First-principles data

compound & case & method & remark & Gibbs energy barrier at 25 °C (largest rise from the reactants or any minimum reached first) [kJ/mol] & log10 of the Eyring rate per bond in s⁻¹ (25 °C, 1 mol/L of preassociated etchant) \\
\hline
wet-etch step in which H$_{3}$PO$_{4}$ and H$_{3}$O⁺ in water jointly break the Si-O bond of the SiO$_{2}$ cluster model Si(OH)$_{3}$-OSi(OH)$_{3}$ & extra explicit H2O: 3, etchant: 1 mol/L, preassociated, mechanism: associative & ωB97M-V/C-PCM//B3LYP-D4 & this method missed its lab check & 77.6 & -0.8 \\